Computed values

AM05 predicts that a Bi-for-Co substitution (Bi_Co) (site 1 of 2) in triclinic LiCoSO4F (P-1, no. 2) (1 of 4 replaced) has a total magnetization of the cell of 8 μB and a max. atomic spin moment m_s of 2.436 μB.
r²SCAN+D3(BJ) predicts that a vanadium-for-Si substitution in CdI2-type SiS2 (1 of 9 replaced) has a total magnetization of the cell of 1 μB and a max. atomic spin moment m_s of 1.085 μB.
DFT-PBEsol gives In substituting for Ge in K2MnGeF6 (R-3) (1 in 4) a total magnetization of the cell of 19 μB and a max. atomic spin moment m_s of 4.256 μB.
DFT-HSE06 gives In substituting for Ge in Fe5Ge3 (P63/mcm) (1 in 12) (remark: doubtful) a total magnetization of the cell of 56.37 μB.
PBEsol+SOC predicts that a B-for-Si substitution (B_Si) in thortveitite-type Y2Si2O7 (1 of 6 replaced) has a total magnetization of the cell of 1 μB, a max. atomic spin moment m_s of 0.529 μB and a maximum on-site orbital magnetic moment (absolute value) of 0.003 μB.
HLE17 gives a neutral H vacancy defect (Vac_H) (site 2 of 4) in triclinic H4MnPO5F (P-1, no. 2) (supercell of 24 atoms) a total magnetization of the cell of 9 μB and a max. atomic spin moment m_s of 4.683 μB.
GAM gives neutral interstitial Br (Br_i) in tetragonal Rb2NaScBr6 (I4/m, no. 87) (supercell of 30 atoms) a total magnetization of the cell of 1 μB and a max. atomic spin moment m_s of 0.295 μB.
AM05 gives Sc substituting for V in MgVO3 (Cmcm) (1 in 8) a total magnetization of the cell of 6 μB and a max. atomic spin moment m_s of 0.942 μB.
v2-sregTM gives a neutral Lu vacancy defect (Vac_Lu) in hexagonal LaLuO3 (P63/mmc, no. 194) (supercell of 30 atoms) a total magnetization of the cell of 2.998 μB and a max. atomic spin moment m_s of 0.552 μB.
r²SCAN+D4 gives Sb substituting for Se (site 1 of 3) in Cd7Se3Te4 (R3m) (1 in 9) (remark: doubtful: the moment doesn't fit the electron count, so bands are partly filled on this k-mesh) a total magnetization of the cell of 0.556 μB and a max. atomic spin moment m_s of 0.124 μB.
vdW-DF-C09 gives a neutral P-on-Ga antisite (site 7 of 8) in Ga4PAs3 (P3m1) (48-atom cell) a total magnetization of the cell of 0.001 μB and a max. atomic spin moment m_s of 0.001 μB.
DFT-HSE06 gives neutral interstitial Al (Al_i) in tetragonal In2GaAl3Sb6 (P-4m2, no. 115) (supercell of 24 atoms) (remark: doubtful) a total magnetization of the cell of 0.250 μB and a max. atomic spin moment m_s of 0.024 μB.
mBEEF gives a neutral Y vacancy defect (Vac_Y) (site 2 of 2) in monoclinic SrY2Te4 (P2/m, no. 10) (supercell of 28 atoms) (remark: doubtful: the moment doesn't fit the electron count, so bands are partly filled on this k-mesh) a total magnetization of the cell of 2 μB and a max. atomic spin moment m_s of 0.249 μB.
DFT-r2SCAN gives a neutral F vacancy defect (Vac_F) (site 1 of 3) in orthorhombic RbBeF3 (P212121, no. 19) (supercell of 40 atoms) a total magnetization of the cell of 1 μB and a max. atomic spin moment m_s of 0.051 μB.
DFT-r2SCAN gives an Al-for-Nb substitution (Al_Nb) in monoclinic KNbO3 (Pm, no. 6) (1 of 8 replaced) a total magnetization of the cell of 2 μB and a max. atomic spin moment m_s of 0.420 μB.
mBEEF predicts that a neutral interstitial Cu atom (Cu_i) in trigonal LiRaFeF6 (P312, no. 149) (supercell of 27 atoms) has a total magnetization of the cell of 14 μB and a max. atomic spin moment m_s of 4.101 μB.